First-principles data

At the DFT-HSE06 level, Zr substituting for Sc (10-fold site) in Sc2PdZn5 in P21/m (1 in 8) (remark: doubtful: it includes the strain energy of another functional's geometry) shows a substitution energy E_sub of 0.35 eV.